Computed values

Al2Mn6ScGe4 (#187), AFM, alternating (0001) planes by r2SCAN meta-GGA => net moment 0.00 μB/atom
VMnKF6 (#149), -2% (0001) biaxial strain by DFT (PBEsol) => net moment 0.78 μB/atom
MnBeSeTe (P3m1) by DFT-LDA => net moment 1.21 μB/atom
ZnMn3 (#166) by DFT (PBEsol) => net moment 0.20 μB/atom
MnCaO2 (#123), moments aligned in the same direction by WC => net moment 0.83 μB/atom
CuAg2NiO4 (#10), -1% (001) biaxial strain by r2SCAN meta-GGA => net moment 0.33 μB/atom
Fe2Si (#164), +1.6% [0001] uniaxial strain, lateral dimensions fixed by DFT-LDA => net moment 0.65 μB/atom
Mn2CuO4 (#227), moments aligned in the same direction by SOGGA11 => net moment 0.71 μB/atom
Bi2FeCoO8 (#65), P = 3 GPa by HSE06 hybrid DFT => net moment 0.41 μB/atom
TiWCo2Si4 (P2/m) by DFT (PBEsol) => net moment 0.00 μB/atom
VCsSe2 (#15), AFM, alternating (010) planes by r2SCAN meta-GGA => net moment 0.00 μB/atom
Al6VCrMn8 (I4/mmm) by r2SCAN meta-GGA (remark: doubtful) => net moment 1.36 μB/atom
Co3Mo (#187) by r2SCAN meta-GGA => net moment 1.21 μB/atom
VMn3Ag3S8 (#166) by HSE06 hybrid DFT => net moment 0.87 μB/atom
GaCo9Sc2 (#123) by HSE06 hybrid DFT => net moment 1.17 μB/atom
Ir2FeHf3 (#123) by r2SCAN meta-GGA (remark: doubtful) => net moment 0.28 μB/atom
2H-CrCuO2, moments aligned in the same direction by HLE17 => net moment 0.75 μB/atom
UIrSb (F-43m) by HSE06 hybrid DFT => net moment 0.67 μB/atom
Ni7Co3 (#38), +2% [100] uniaxial strain by rMS-RPBEl => net moment 1.01 μB/atom
Pt4CoNi (P4/nmm), +4.5% shear strain between [110] and [001] by r2SCAN meta-GGA => net moment 0.73 μB/atom
AuIrF6 (#148) by LC-ωPBE => net moment 0.25 μB/atom
RhCoFe4 (#216) by DFT (PBEsol) => net moment 1.55 μB/atom
fcc Ni, +1% (110) biaxial strain by DFT (PBEsol) => net moment 0.61 μB/atom; vs measured: unstrained Ni (fcc, Fm-3m): saturation moment per atom = 0.604 μB
RuPbO3 (#62), P = 8 GPa by r2SCAN meta-GGA => net moment 0.39 μB/atom